a Pr4CuS3(001) slab [No. 139] was studied in r²SCAN, where its surface formation energy equals 0.71 J/m^2. The (101) surface of AgHg2InSe4 [I-42m] was studied in r²SCAN+rVV10 (remark: perhaps lowered by a distortion), where its surface formation energy equals 0.35 J/m^2. an ErPtSi(101) slab [No. 62] was studied in r²SCAN, where its surface formation energy equals 1.35 J/m^2. a Na3AlAs2(121) slab [No. 72] was studied in r²SCAN, where its surface formation energy equals 0.41 J/m^2. Within r²SCAN, a Sr3Sc4O9(01-12) slab [No. 146] is found to have a surface formation energy of 1.04 J/m^2. Within r²SCAN, a TmMnSi(201) slab [No. 62] is found to have a surface formation energy of 1.60 J/m^2. a full-Heusler Co2FeAl(210) slab was studied in r²SCAN, where its surface formation energy equals 2.77 J/m^2. a CdAl4Sb4S(0001) slab [No. 160] was studied in r²SCAN+rVV10 (remark: may be polar), where its surface formation energy equals 0.90 J/m^2. a Mn5Co3(111) slab [No. 65] was studied in r²SCAN, where its surface formation energy equals 2.56 J/m^2. The (11-24) surface of CaAuSb [P63mc] was studied in r²SCAN, where its surface formation energy equals 0.63 J/m^2. a Ti2CoNi(111) slab [No. 225] was studied in r²SCAN, where its surface formation energy equals 2.27 J/m^2. a Ti4VGe3(11-22) slab [No. 162] was studied in r²SCAN, where its surface formation energy equals 1.94 J/m^2.